Calculated properties

clean monoclinic HfO2(-111) surface, C atom (in C3H9Si; bonded to 3 H and Si; one of 3 alike) of reacted SiMe3F (split into C3H9Si (on O) and F (on Hf)), adsorbed at a surface density of 0.76 × 10¹⁴ per cm² | HSE06 ΔSCF on r2SCAN+rVV10 geometries (remark: its lab check passed, but had no case like this; other products may be lower) | E_B(C 1s) (adsorbate-free surface E_vac = 0, calibrated to one experimental line): 289.32 eV
clean Co(0001) surface, C atom (in C5H5Co; bonded to H, 2 C and Co; one of 5 alike) of the adsorbed product of the step Co(C5H5)(CO)* → Co(C5H5)* + CO* (earlier: CoCp(CO)2 dissociates at its bond to CO), adsorbed at a surface density of 1.19 × 10¹⁴ per cm² | RPBE ΔSCF on r2SCAN+rVV10 geometries (remark: its lab check passed, but had no case like this; the product may have lower forms) | BE(C 1s) relative to the Fermi edge with single-line experimental calibration: 283.90 eV
hydroxylated (-111) surface of monoclinic ZrO2 with 4.5 bridging OH groups per nm², C atom (bonded to H, C and 2 Co) of intact adsorbed dicobalt hexacarbonyl tert-butylacetylene, adsorbed at a surface density of 0.75 × 10¹⁴ per cm² | r2SCAN ΔSCF on r2SCAN+rVV10 geometries (remark: its lab check passed, but had no case like this; at best metastable, as a reacted form is lower; less sure, as electrons probably drifted into a level that the hole pulls down) | E_B(C 1s) (adsorbate-free surface E_vac = 0, calibrated to one experimental line): 289.32 eV
clean Pt(111) surface, C atom (in C5MoO5; bonded to O, and to 3 Pt of the surface) of reacted Mo(CO)6 (split into C5MoO5 (on Pt) and CO (on Pt)), adsorbed at a surface density of 0.94 × 10¹⁴ per cm² | r2SCAN ΔSCF on r2SCAN+rVV10 geometries (remark: its lab check passed, but had no case like this; other products may be lower) | BE(C 1s) relative to the Fermi edge with single-line experimental calibration: 285.77 eV
clean Mo(110) surface, C atom (in C2H6N; bonded to 3 H and N; one of 2 alike) of reacted W(NtBu)2(NMe2)2 (split into C10H24N3W (on Mo) and C2H6N (on Mo)), adsorbed at a surface density of 0.65 × 10¹⁴ per cm² | PBEsol ΔSCF on r2SCAN+rVV10 geometries (remark: its lab check passed, but had no case like this; other products may be lower) | BE(C 1s) relative to the Fermi edge with single-line experimental calibration: 285.39 eV
Si(111), with one F on each top Si atom, C atom (in C2H6AlCl; bonded to 3 H and Al; one of 2 alike) of reacted AlMe2Cl (turned into C2H6AlClF (with F from the slab, on Si)), coverage 0.87 per nm² | PBEsol ΔSCF on r2SCAN+rVV10 geometries (remark: its lab check passed, but had no case like this; an idealized termination; other products may be lower) | E_B(C 1s) (adsorbate-free surface E_vac = 0, calibrated to one experimental line): 289.16 eV
surface-hydroxylated anatase TiO2(001) (4.7 OH_t/nm²), C atom (in C4H9O; bonded to O and 3 C) of the adsorbed product of the step OH* + tBuOH → OtBu* + H2O, adsorbed at a surface density of 0.78 × 10¹⁴ per cm² | r2SCAN ΔSCF on r2SCAN+rVV10 geometries (remark: the real surface's full reconstruction is left out; the product may have lower forms) | E_B(C 1s) (adsorbate-free surface E_vac = 0, calibrated to one experimental line): 291.80 eV
OH-terminated amorphous Al2O3 (7.2 OH nm⁻²), C atom (bonded to 2 H, C and P) of intact adsorbed BuPO3H2, adsorbed at a surface density of 0.45 × 10¹⁴ per cm² | r2SCAN ΔSCF on r2SCAN+rVV10 geometries (remark: its lab check passed, but had no case like this; one small patch, and a learned potential made the glass; the surface is metastable, as it has a lower form) | E_B(C 1s) (adsorbate-free surface E_vac = 0, calibrated to one experimental line): 290.69 eV
bare, unpassivated (110) RuAl, C atom (bonded to 2 H, N and C) of intact adsorbed EtNH2, adsorbed at a surface density of 1.00 × 10¹⁴ per cm² | r2SCAN ΔSCF on r2SCAN+rVV10 geometries (remark: its lab check passed, but had no case like this) | BE(C 1s) relative to the Fermi edge with single-line experimental calibration: 286.28 eV
clean C54-TiSi2(001) slab, C atom (in C6H18HfN3; bonded to 3 H and N; C-N 1.45 Å) of reacted HfCp(NMe2)3 (split into C6H18HfN3 (on Si and Ti) and C5H5 (on Ti)), adsorbed at a surface density of 0.64 × 10¹⁴ per cm² | RPBE ΔSCF on r2SCAN+rVV10 geometries (remark: its lab check passed, but had no case like this; the thin slab distorts; the surface is metastable, as it has a lower form; other products may be lower; the hole is probably overscreened in this small cell; a charge-transfer final state, so the main line may lie higher) | BE(C 1s) relative to the Fermi edge with single-line experimental calibration: 286.29 eV
clean Rh(111) surface, C atom (in CO; bonded to O, and to 3 Rh of the surface; one of 2 alike) of the adsorbed product of the step Co(C5H5)(CO)* → Co(C5H5)* + CO* (earlier: CoCp(CO)2 dissociates at its bond to CO), adsorbed at a surface density of 1.01 × 10¹⁴ per cm² | RPBE ΔSCF on r2SCAN+rVV10 geometries (remark: its lab check passed, but had no case like this; may be in another magnetic state; the product may have lower forms) | BE(C 1s) relative to the Fermi edge with single-line experimental calibration: 285.23 eV
bare, unpassivated (10-10) AlN, C atom (in C2H6N; bonded to 3 H and N; C-N 1.45 Å) of reacted ZrCp(NMe2)3 (split into C9H17N2Zr (on Al and N) and C2H6N (on Al)), adsorbed at a surface density of 0.59 × 10¹⁴ per cm² | r2SCAN ΔSCF on r2SCAN+rVV10 geometries (remark: its lab check passed, but had no case like this; other products may be lower) | E_B(C 1s) (adsorbate-free surface E_vac = 0, calibrated to one experimental line): 289.98 eV
bare Ru(0001), C atom (bonded to H, 2 C and Ni; one of 4 alike) of intact adsorbed NiCp2, coverage 0.99 per nm² | RPBE ΔSCF on r2SCAN+rVV10 geometries (remark: its lab check passed, but had no case like this; partly dissociated, with a bond stretched by over 18%) | BE(C 1s) relative to the Fermi edge with single-line experimental calibration: 284.22 eV
(101) surface of α-cristobalite SiO2 with a single-silanol density of 4.9 nm⁻², C atom (in C3H9O2Si; bonded to 3 H and O; one of 2 alike) of the adsorbed product of the step O-H* + SiMe(OMe)3 → O-SiMe(OMe)2* + MeOH, adsorbed at a surface density of 0.61 × 10¹⁴ per cm² | r2SCAN ΔSCF on r2SCAN+rVV10 geometries (remark: its lab check passed, but had no case like this; the product may have lower forms) | E_B(C 1s) (adsorbate-free surface E_vac = 0, calibrated to one experimental line): 292.42 eV
symmetrically dimerized bare diamond(100)(2×1) surface, C atom (in CH3; bonded to 3 H, and to C of the surface) of reacted AlMe2Cl (split into CH2AlCl (on C), CH3 (on C) and H (on C)), adsorbed at a surface density of 0.99 × 10¹⁴ per cm² | r2SCAN ΔSCF on r2SCAN+rVV10 geometries (remark: its lab check passed, but had no case like this; other products may be lower) | E_B(C 1s) (adsorbate-free surface E_vac = 0, calibrated to one experimental line): 290.39 eV | C 1s chemical shift referenced to the substrate's own C 1s line: -0.56 eV | initial-state term of ΔE_B(C 1s) relative to the substrate line: -1.38 eV | screening component of the substrate-referenced carbon 1s binding-energy shift: 0.82 eV
bare GaN(10-10), C atom (in CHO2; bonded to H and 2 O) of reacted HCOOH (split into CHO2 (on Ga) and H (on N)), coverage 1.01 per nm² | HSE06 ΔSCF on r2SCAN+rVV10 geometries (remark: its lab check passed, but had no case like this; other products may be lower; less sure, as electrons probably drifted into a level that the hole pulls down) | E_B(C 1s) (adsorbate-free surface E_vac = 0, calibrated to one experimental line): 293.93 eV
hydroxylated hexagonal La2O3(0001) surface at a coverage of 10.0 OH nm⁻², C atom (in C4H10AlO; bonded to H, O and 2 C) of the adsorbed product of the step O-H* + AlMe2(OiPr) → O-AlMe(OiPr)* + CH4, adsorbed at a surface density of 0.83 × 10¹⁴ per cm² | PBEsol ΔSCF on r2SCAN+rVV10 geometries (remark: its lab check passed, but had no case like this; one of several forms of this termination; the surface is metastable, as it has a lower form; the product may have lower forms; a little less sure, as it converged slowly) | E_B(C 1s) (adsorbate-free surface E_vac = 0, calibrated to one experimental line): 290.36 eV
bare In0.5Ga0.5As(110), C atom (bonded to H and 2 C; one of 5 alike) of intact adsorbed aniline, coverage 0.69 per nm² | HSE06 ΔSCF on r2SCAN+rVV10 geometries (remark: its lab check passed, but had no case like this; the alloy is an ordered stand-in) | E_B(C 1s) (adsorbate-free surface E_vac = 0, calibrated to one experimental line): 289.76 eV
clean W(110) surface, C atom (in CO; bonded to O, and to 3 W of the surface) of reacted COS (split into CO (on W) and S (on W)), adsorbed at a surface density of 0.88 × 10¹⁴ per cm² | r2SCAN ΔSCF on r2SCAN+rVV10 geometries (remark: its lab check passed, but had no case like this; other products may be lower) | BE(C 1s) relative to the Fermi edge with single-line experimental calibration: 284.59 eV
β-Si3N4(0001) with 6.0 NH2 and 6.0 NH per nm², C atom (in C4H13N2Si; bonded to 3 H and C; one of 3 alike) of the adsorbed product of the step N-SiH2(NHtBu)* + NH2 → N-SiH(NH2)(NHtBu)* + H (earlier: SiH2(NHtBu)2 binds at N-H and loses NHtBu as tBuNH2), coverage 0.67 per nm² | HSE06 ΔSCF on r2SCAN+rVV10 geometries (remark: its lab check passed, but had no case like this; the product may have lower forms) | E_B(C 1s) (adsorbate-free surface E_vac = 0, calibrated to one experimental line): 289.12 eV
clean Cu(111) surface, C atom (bonded to 2 H, O and C; one of 4 alike) of intact adsorbed Si(OEt)4, adsorbed at a surface density of 0.67 × 10¹⁴ per cm² | RPBE ΔSCF on r2SCAN+rVV10 geometries (remark: its lab check passed, but had no case like this) | BE(C 1s) relative to the Fermi edge with single-line experimental calibration: 286.65 eV
fluorinated wurtzite ZnO(10-10), with 11.9 F per nm², C atom (bonded to 3 H and C) of intact adsorbed EtOH, coverage 0.75 per nm² | PBEsol ΔSCF on r2SCAN+rVV10 geometries (remark: its lab check passed, but had no case like this; the surface is metastable, as it has a lower form) | E_B(C 1s) (adsorbate-free surface E_vac = 0, calibrated to one experimental line): 290.73 eV
clean Ta(110) surface, C atom (in C2H5Al; bonded to 2 H and Al, and to 3 Ta of the surface) of reacted AlMe3 (split into C2H5Al (on Ta), H (on Ta) and CH3 (on Ta)), adsorbed at a surface density of 0.81 × 10¹⁴ per cm² | r2SCAN ΔSCF on r2SCAN+rVV10 geometries (remark: its lab check passed, but had no case like this; other products may be lower) | BE(C 1s) relative to the Fermi edge with single-line experimental calibration: 283.40 eV
OH-terminated amorphous Ta2O5 (4.7 OH nm⁻²), C atom (in C8H20N2OTa; bonded to 2 H, N and C; C-N 1.46 Å, C-C 1.52 Å) of the adsorbed product of the step O-Ta(NtBu)(NEt2)2* + H2O → O-Ta(NtBu)(NEt2)(OH)* + HNEt2 (earlier: Ta(NtBu)(NEt2)3 binds at O-H and loses NEt2 as HNEt2), adsorbed at a surface density of 0.79 × 10¹⁴ per cm² | PBEsol ΔSCF on r2SCAN+rVV10 geometries (remark: its lab check passed, but had no case like this; one small patch, and a learned potential made the glass; the surface is metastable, as it has a lower form; the product may have lower forms) | E_B(C 1s) (adsorbate-free surface E_vac = 0, calibrated to one experimental line): 290.08 eV
Si0.5Ge0.5(100)-(2×1), with one Cl on each dimer atom, C atom (in C5H5; bonded to 2 C, and to Si of the surface) of reacted MgCp2 (turned into C10H10ClMg (with Cl from the slab, on Cl and Si)), coverage 0.82 per nm² | HSE06 ΔSCF on r2SCAN+rVV10 geometries (remark: its lab check passed, but had no case like this; one random arrangement of the alloy; other products may be lower; less sure, as electrons probably drifted into a level that the hole pulls down) | E_B(C 1s) (adsorbate-free surface E_vac = 0, calibrated to one experimental line): 289.38 eV
hydroxylated β-Ga2O3(010) (5.8 terminal OH/nm², 5.8 bridging OH/nm²), C atom (bonded to H and 2 O) of intact adsorbed HCOOH, adsorbed at a surface density of 0.73 × 10¹⁴ per cm² | r2SCAN ΔSCF on r2SCAN+rVV10 geometries (remark: its lab check passed, but had no case like this; partly dissociated, with a bond stretched by over 18%; at best metastable, as a reacted form is lower; less sure, as electrons probably drifted into a level that the hole pulls down) | E_B(C 1s) (adsorbate-free surface E_vac = 0, calibrated to one experimental line): 294.32 eV
bare, unpassivated (100) MgO, C atom (in C4F5; bonded to 2 C and F; C-C 1.37 to 1.40 Å, C-F 1.42 Å) of reacted hexafluorobutadiene (split into C4F5 (on Mg and O) and F (on Mg)), adsorbed at a surface density of 0.71 × 10¹⁴ per cm² | r2SCAN ΔSCF on r2SCAN+rVV10 geometries (remark: its lab check passed, but had no case like this; other products may be lower) | E_B(C 1s) (adsorbate-free surface E_vac = 0, calibrated to one experimental line): 290.93 eV
TiN(111), with a full layer of NH in the places of the next N, C atom (bonded to 3 F and C; C-F 1.34 to 1.37 Å, C-C 1.49 Å) of intact adsorbed hexafluoroacetylacetone (enol), coverage 1.08 per nm² | r2SCAN ΔSCF on r2SCAN+rVV10 geometries (remark: its lab check passed, but had no case like this; an idealized termination; a bond of the surface opens) | BE(C 1s) relative to the Fermi edge with single-line experimental calibration: 292.49 eV
Ir(111) surface with a 1/4 ML (2×2) oxygen overlayer in fcc hollow sites, C atom (bonded to 3 H and C; one of 2 alike) of intact adsorbed HNEt2, adsorbed at a surface density of 0.98 × 10¹⁴ per cm² | RPBE ΔSCF on r2SCAN+rVV10 geometries (remark: its lab check passed, but had no case like this) | BE(C 1s) relative to the Fermi edge with single-line experimental calibration: 284.50 eV